Computed values

formula; space group; method; remark; result
MgTiRuSn; F4̄3m, No. 216; r2SCAN with independent particles and HSE06's gap; -; theoretical maximum solar cell efficiency for a film 30 nm thick 18.7 %
RbAuCl₃; C2/m, No. 12; r2SCAN+rVV10 with independent particles and HSE06's gap; on HSE06's gap; "theoretical maximum solar cell efficiency for a film 30 nm thick 18.9 %; optical absorption coefficient α at 589 nm 44.80 per μm"